crystal, symmetry, system, method, remark, result, measured
tetragonal hafnium zirconate (HfZrO4), I-4m2, "F atom occupying an O lattice site (next to 1 Hf and 2 Zr), x_F = 12.5%", PBEsol, -, calculated widest DOS gap near the Fermi level EF 4.131 eV; calculated energy gap between occupied and unoccupied states 0.000 eV, -
monoclinic Al2 As5 Ga3, Cm, "(010) face, 6.0 Å slab", HSE06@PBE, -, CBM depth below vacuum 4.68 eV, -
chalcopyrite cadmium tin diphosphide, -, "(110) face, 4.2 Å slab", PBEsol, -, CBM depth below vacuum 4.23 eV, "CdSnP2 (chalcopyrite, I-42d): electron affinity 4.41 eV"
LiNbO3-type zinc tin trioxide, R3c, "(11-20) face, 8.0 Å slab", PET-MAD-S 1.6 (machine-learned potential), -, surface energy 1.57 J m-2, -
Fe3 Ni1 S4, -, isolated sheet, LDA, doubtful, workfunction 4.79 eV, -
rhombohedral Al1 In1 N2, R3m, -, PBEsol, -, formation energy from the elements -0.65 eV atom⁻¹, -
tetragonal H4 Li4 Rh1, I4/m, "N atom occupying a H lattice site, site fraction 1/16", PBEsol, -, unit-cell edge length a 6.257 Å; lattice parameter c 4.014 Å; mean nearest-neighbor distance dNN of the dopant site 1.880 Å; atomic volume change ΔΩ/Ω0 0.542 %, -
PdNi2, Immm, "(010) surface, 8.8 Å film", PBEsol, -, workfunction 5.05 eV, -
bcc elemental iron, -, "(111) face, 4.1 Å slab", PBE, -, spin polarization near the Fermi level -32.39 %; highest spin magnetic moment among all atomic sites 2.838 μB, -
trigonal Si5 Sn1, P3m1, -, r2SCAN, -, cell volume per atom 22.3 A^3/atom, -
monoclinic S3 Se7 Sn5, Cm, "isolated sheet, thickness 1 layer", PBE+D3(BJ), -, energy of cleavage 0.35 J m-2, -
rhombohedral Al2 As1 Sb1, R3m, "(11-20) face, 6.3 Å slab", PBEsol, -, E_vac − E_VBM 5.10 eV, -
rutile GeO2, P42/mnm, "(001) surface, 8.7 Å film", PBE+D3(BJ), -, E_vac − E_VBM 7.03 eV, -
tetragonal Ge1 Hf1 O8 Si1 Zr1, I-4, -, PBEsol, -, "elastic stiffness coefficient c44 78.57 GPa; max. Γ phonon freq. (computed cell) 837.6 cm^-1; energy of mixing ΔE_mix (reference states: HfZrGe2O8 and HfZrSi2O8, both in space group I-4) 5.174 meV/atom; Poisson's ratio (Hill) 0.319; longitudinal wave speed cL in a polycrystal 7.301 km/s; transverse sound velocity vt of the polycrystalline aggregate 3.764 km/s", -
hexagonal S1 Se1 Zn2, P63mc, -, PBE0@PBE, -, calculated Eg (direct) 3.401 eV, -
TiSe, Pnma, "(001) surface, 12.3 Å film", PBEsol, -, workfunction 4.04 eV, -
L12 Fe3Ni, Pm-3m, "(111) face, 8.0 Å slab", PBE, -, magnetic moment 2.03 μ_B/atom, -
elemental silicon (Si), -, -, GFN1-xTB (tight binding), -, longitudinal wave speed cL in a polycrystal 8.306 km/s; transverse sound velocity vt of the polycrystalline aggregate 4.695 km/s; θD^el 555.0 K, "longitudinal speed of sound 8.99 km/s (single crystal), transverse speed of sound 5.344 km/s (cubic, 0 K), Debye temperature 645 K (single crystal, 280 K)"
In3P2As, Imm2, "(010) surface, 12.8 Å film", PBE, -, mean nearest-neighbor separation 2.576 Å; slab thickness between the outermost nuclei 11.13 Å; smallest interatomic separation 2.547 Å, -
tetragonal Ni2 S2 Tl1, I4/mmm, -, r2SCAN, -, mean density of states in a window of roughly ±0.2 eV centred on EF 0.865 states/eV per atom, -
rhombohedral Fe1 Pt1 Si4, R-3m, "(11-20) face, 5.7 Å slab", PBEsol, doubtful, mean nearest-neighbor separation 2.288 Å; slab thickness between the outermost nuclei 3.905 Å; smallest interatomic separation 2.256 Å, -
tetragonal Ag1 Al5 Ta2, P4/mmm, "neutral Ta antisite on the Al site (next to 8 Al and 4 Ta), 32-site supercell, all Δμ = 0 relative to the elemental phases", r2SCAN, -, ΔEf 0.22 eV, -
tetragonal Mg3 O5 Zn2, I4/mmm, "(110) face, 8.5 Å slab", WC, -, CBM depth below vacuum 2.56 eV, -
monoclinic Cd1 H4 Mg1 O4, C2/m, "isolated sheet, 2L", r2SCAN+D3(BJ), -, CBM depth below vacuum 1.17 eV, -
orthorhombic ditantalum pentoxide (Ta2O5), Cmmm, "(010) face, 6.6 Å slab", PBE, -, surface energy 0.64 J m-2, -
Ba2TiO4, I4/mmm, "neutral O vacancy (next to 2 Ti), 35-atom cell", PBEsol, "doubtful: the moment doesn't fit the electron count, so bands are partly filled on this k-mesh", total magnetic moment per cell 1.111 μB; highest spin magnetic moment among all atomic sites 0.124 μB, -
Fe3Co2Ni7, P2/m, -, MEAM (force field), -, Voigt–Reuss–Hill shear modulus 91.99 GPa; VRH-averaged elastic modulus E 238.3 GPa; max. Γ phonon freq. (computed cell) 304.1 cm^-1; Poisson's ratio (Hill) 0.295; longitudinal wave speed cL in a polycrystal 6.083 km/s; transverse sound velocity vt of the polycrystalline aggregate 3.277 km/s, -
BNbO4, I41/amd, "neutral O vacancy, 36-atom cell, from the pure elements", PBE, -, ΔEf 4.99 eV, -
orthorhombic Mg1 Zn1, Pmma, -, PBEsol, -, calculated bandgap energy 0.00 eV, "band gap 0 eV (oP4 (AuCd type), a metal, no gap)"
AuIn, P4/mmm, "(110) surface, 10.4 Å film", WC, doubtful: it includes the strain energy of another functional's geometry, surface energy 0.45 J m-2, -
B2 CoFe, -, -, PW91, -, mean density of states in a window of roughly ±0.2 eV centred on EF 0.734 states/eV per atom; spin polarization near the Fermi level -63.12 %; highest spin magnetic moment among all atomic sites 2.741 μB, "ordered moment 2.9 μB (for Fe, ordered alloy, neutron diffraction and magnetometer)"
monoclinic Cr2 N5 Ti3, C2/m, "(100) face, 12.8 Å slab", PBEsol, -, workfunction 3.66 eV, -